According to LAK on r²SCAN geometries, an In atom (bonded to 5 O; 3.80 Å from the defect) at interstitial H (charge -1; as H on metal; nearest metals In at 1.8 Å, In at 1.9 Å, Zn at 2.8 Å, Zn at 3.0 Å and Zn at 3.3 Å) in low-density amorphous structure of InGaZnO₄ at 5.24 grams per cubic centimetre (remark: such values missed their lab check, which had only other elements; a learned potential made the glass; usually not the lowest form at this charge; includes a lasting rearrangement of the glass; the sign means little, as η is near 1) has a quadrupole coupling C_Q of ¹¹⁵In of -241 MHz. According to HSE06 on r²SCAN geometries, an In atom (bonded to 5 O; to 6 O without the defect; 2.47 Å from the defect) at an O vacancy holding one H (charge -1; as H on metal; the missing O was bonded to 3 In and 1 Zn; nearest metals Zn at 1.7 Å, In at 2.1 Å, In at 2.4 Å, In at 2.5 Å and In at 3.5 Å) in amorphous mixed oxide of indium, gallium and zinc in the atomic proportions 3:1:2 (remark: such values missed their lab check, which had only other elements; a learned potential made the glass; it may ionize in a larger cell; metals trap two of the electrons, and in HSE06 such forms are almost never as stable as charge +1) has a quadrupole coupling C_Q of ¹¹⁵In of -97 MHz. At the r²SCAN with semicore states level, an In atom (bonded to 6 O at 2.10 to 2.42 Å) in amorphous mixed oxide of indium, gallium and zinc in the atomic proportions 1:2:1 (defect-free, quenched sample 3) (remark: such values missed their lab check, which had only other elements; a learned potential made the glass; the sign means little, as η is near 1) shows a quadrupole coupling C_Q of ¹¹⁵In of -108 MHz. According to LAK on r²SCAN geometries, an In atom (bonded to 5 O at 2.05 to 2.19 Å) in amorphous mixed oxide of indium, gallium and zinc in the atomic proportions 3:1:1 (defect-free, quenched sample 4) (remark: such values missed their lab check, which had only other elements; a learned potential made the glass) has a quadrupole coupling C_Q of ¹¹⁵In of 322 MHz. According to LAK on r²SCAN geometries, an In atom (bonded to 6 O; 3.70 Å from the defect) at an O vacancy (charge 0; the missing O was bonded to 3 In; nearest metals In at 1.5 Å, In at 1.8 Å, In at 3.0 Å, In at 3.6 Å and In at 3.7 Å) in glassy In₂O₃ (remark: such values missed their lab check, which had only other elements; a learned potential made the glass) has a quadrupole coupling C_Q of ¹¹⁵In of 106 MHz. According to DFT (r2SCAN), an In atom (bonded to 6 O; 4.00 Å from the defect) at an O vacancy (charge 0; the missing O was bonded to 3 Ga; nearest metals Ga at 1.5 Å, Ga at 1.6 Å, Ga at 2.2 Å, Ga at 3.5 Å and Ga at 3.9 Å) in amorphous In-Ga oxide (In:Ga = 1:5) (remark: such values missed their lab check, which had only other elements; a learned potential made the glass) has a quadrupole coupling C_Q of ¹¹⁵In of -252 MHz and a field-gradient asymmetry η of 0.12. According to DFT (r2SCAN), an In atom (bonded to 5 O; 3.76 Å from the defect) at an O vacancy (charge +2; the missing O was bonded to 4 In; nearest metals In at 2.1 Å, In at 2.3 Å, In at 2.3 Å, In at 2.6 Å and Zn at 3.0 Å) in In-Zn-O in the amorphous phase (In:Zn at. ratio 1:1) (remark: such values missed their lab check, which had only other elements; a learned potential made the glass) has a quadrupole coupling C_Q of ¹¹⁵In of -194 MHz and a field-gradient asymmetry η of 0.76. At the HSE06 on r²SCAN geometries level, an In atom (bonded to 5 O; to 6 O without the defect; 2.13 Å from the defect) at an O vacancy (charge 0; the missing O was bonded to 3 In and 1 Zn; nearest metals Zn at 1.7 Å, In at 2.1 Å, In at 2.1 Å, In at 2.6 Å and In at 3.5 Å) in amorphous mixed oxide of indium, gallium and zinc in the atomic proportions 2:1:1 (remark: such values missed their lab check, which had only other elements; a learned potential made the glass) shows a quadrupole coupling C_Q of ¹¹⁵In of -227 MHz. At the HSE06 on r²SCAN geometries level, an In atom (bonded to 6 O at 2.07 to 2.43 Å) in amorphous mixed oxide of indium, gallium and zinc in the atomic proportions 4:1:1 (defect-free, quenched sample 1) (remark: such values missed their lab check, which had only other elements; a learned potential made the glass) shows a quadrupole coupling C_Q of ¹¹⁵In of 272 MHz. According to LAK on r²SCAN geometries, an In atom (bonded to 5 O; to 6 O without the defect; 2.47 Å from the defect) at interstitial H (charge +1; as a hydroxyl; nearest metals In at 2.5 Å, In at 2.6 Å, Zn at 2.7 Å, In at 2.8 Å and Zn at 2.8 Å) in amorphous mixed oxide of indium, gallium and zinc in the atomic proportions 1:1:2 (remark: such values missed their lab check, which had only other elements; a learned potential made the glass; the sign means little, as η is near 1) has a quadrupole coupling C_Q of ¹¹⁵In of -333 MHz. At the HSE06 on r²SCAN geometries level, an In atom (bonded to 5 O; 3.60 Å from the defect) at an O vacancy (charge 0; the missing O was bonded to 1 In and 2 Ga; nearest metals Ga at 2.0 Å, In at 2.1 Å, Ga at 2.3 Å, In at 2.4 Å and In at 3.2 Å) in amorphous In-Ga oxide (In:Ga = 2:1) (remark: such values missed their lab check, which had only other elements; a learned potential made the glass) shows a quadrupole coupling C_Q of ¹¹⁵In of 171 MHz. According to LAK on r²SCAN geometries, an In atom (bonded to 5 O; to 6 O without the defect; 2.49 Å from the defect) at an O vacancy holding one H (charge +1; as H on metal; the missing O was bonded to 3 In; nearest metals In at 2.1 Å, In at 2.3 Å, In at 2.5 Å, In at 3.1 Å and In at 3.2 Å) in In-Zn-O in the amorphous phase (In:Zn at. ratio 5:1) (remark: such values missed their lab check, which had only other elements; a learned potential made the glass; the sign means little, as η is near 1) has a quadrupole coupling C_Q of ¹¹⁵In of -234 MHz.